Computed values

* tetragonal WCoCu in I4mm, lattice parameters set to WRuCu values: r²SCAN mean nearest-neighbor separation 2.576 Å, average Co-site bond length (14 nearest neighbors) 2.784 Å
* trigonal GaAl2N2As in P3m1, +1.5% (10-10) biaxial strain, out-of-plane dimension fixed: r²SCAN mean nearest-neighbor separation 2.024 Å, shortest N–neighbor distance in the first coordination shell 1.912 Å, maximum first-shell bond length around nitrogen 2.023 Å
* monoclinic CoNiSi2 in P2_1, +3.6% (010) biaxial strain, out-of-plane dimension fixed: r²SCAN mean nearest-neighbor separation 2.343 Å, shortest Ni–neighbor distance in the first coordination shell 2.358 Å, maximum first-shell bond length around nickel 2.832 Å
* GeSi5C6 in P-4m2, on the lattice of SnSi5C6: r²SCAN mean nearest-neighbor separation 1.929 Å, average Ge-site bond length (4 nearest neighbors) 1.990 Å
* monoclinic Na3RuF7 in Cm, lattice parameters set to Ag3RuF7 values: GGA-PBEsol mean nearest-neighbor separation 1.979 Å, mean first-shell distance at the Na site 2.527 Å
* hexagonal Mo2Si in P-62m, lattice parameters set to Fe2Si values: r²SCAN mean nearest-neighbor separation 2.337 Å, mean first-shell distance at the Mo site 2.556 Å
* monoclinic Li3AuZn in C2/c, lattice parameters set to Pd3AuZn values: r²SCAN mean nearest-neighbor separation 2.714 Å, average Li-site bond length (12 nearest neighbors) 2.785 Å
* VS2 in P42/mnm, +1.12% shear strain between [001] and [110]: r²SCAN mean nearest-neighbor separation 2.289 Å, shortest S–neighbor distance in the first coordination shell 2.286 Å, maximum first-shell bond length around sulfur 2.393 Å
* η-AuSn4 in Ccce, +1.8% shear strain between [001] and [100]: r²SCAN mean nearest-neighbor separation 2.890 Å, shortest Sn–neighbor distance in the first coordination shell 2.885 Å, maximum first-shell bond length around tin 3.082 Å
* tetragonal Cd3SnS3Se in P4/mmm, lattice parameters set to Cd3ZnS3Se values: r²SCAN mean nearest-neighbor separation 2.701 Å, average Sn-site bond length (6 nearest neighbors) 2.720 Å
* monoclinic ZrW2MoC4 in C2/m: r²SCAN (remark: doubtful: the cells may differ in a second way, such as a distortion that only some of them made, so their differences needn't come from the stated change) mean nearest-neighbor separation 2.150 Å, cell parameter a 10.39 Å, unit-cell edge length b 3.115 Å, length of lattice vector c 5.521 Å, angle between the a and c axes of the conventional cell 99.37 degrees, average Mo-site bond length (6 nearest neighbors) 2.235 Å
* tetragonal Os4IrCoSi2 in P-4m2, lattice parameters set to Mo4IrCoSi2 values: GGA-PBEsol mean nearest-neighbor separation 2.490 Å, mean first-shell distance at the Os site 2.735 Å
* LuCuO3 in Pbcm, +1.5% shear strain between [010] and [001]: r²SCAN mean nearest-neighbor separation 1.906 Å, shortest Lu–neighbor distance in the first coordination shell 2.247 Å, maximum first-shell bond length around lutetium 2.464 Å
* trigonal SnIn4Te7 in P-3m1, lattice parameters set to SnSb4Te7 values: r2SCAN+rVV10 mean nearest-neighbor separation 2.970 Å, average In-site bond length (6 nearest neighbors) 3.046 Å
* tetragonal Ti4CoCu3 in I4mm, +1.6% (001) biaxial strain, out-of-plane dimension fixed: r²SCAN mean nearest-neighbor separation 2.550 Å, shortest Co–neighbor distance in the first coordination shell 2.521 Å, maximum first-shell bond length around cobalt 3.103 Å
* monoclinic Tl2CuMnCl6 in C2/m, 120° spin-spiral state: GGA-PBEsol mean nearest-neighbor separation 2.589 Å
* Hf3TiS8, two-dimensional crystal, +3% in-plane biaxial strain: HSE mean nearest-neighbor separation 2.517 Å, thickness d from the bottommost to the topmost atom 2.833 Å, shortest S–neighbor distance in the first coordination shell 2.445 Å, maximum first-shell bond length around sulfur 2.585 Å
* trigonal lead borophosphate (PbBPO5) in P3_121, +2.4% (10-10) biaxial strain, out-of-plane dimension fixed: r²SCAN mean nearest-neighbor separation 1.628 Å, shortest P–neighbor distance in the first coordination shell 1.507 Å, maximum first-shell bond length around phosphorus 1.592 Å
* tetragonal TaTiCoIn in P4mm, lattice parameters set to HfTiCoIn values: GGA-PBEsol mean nearest-neighbor separation 2.696 Å, average Ta-site bond length (13 nearest neighbors) 2.915 Å
* hexagonal MgPbSSe in P-6m2, +1.6% (0001) biaxial strain, out-of-plane dimension fixed: GGA-PBEsol mean nearest-neighbor separation 2.827 Å, shortest Se–neighbor distance in the first coordination shell 2.751 Å, maximum first-shell bond length around selenium 3.069 Å
* tetragonal FeCoPdMn in I-4m2, lattice parameters set to FePtPdMn values: GGA-PBEsol mean nearest-neighbor separation 2.651 Å, average Co-site bond length (12 nearest neighbors) 2.679 Å
* CaYZn2Ga4 in Amm2, on the lattice of CaYAu2Ga4: r²SCAN mean nearest-neighbor separation 2.717 Å, average Zn-site bond length (9 nearest neighbors) 2.843 Å
* tetragonal CuCd2ScTe4 in I-42m, lattice parameters set to CuCd2GaTe4 values: HSE mean nearest-neighbor separation 2.656 Å, average Sc-site bond length (4 nearest neighbors) 2.768 Å
* Ru2CoSi in F-43m, on the lattice of Fe2CoSi: r²SCAN mean nearest-neighbor separation 2.410 Å, average Ru-site bond length (8 nearest neighbors) 2.410 Å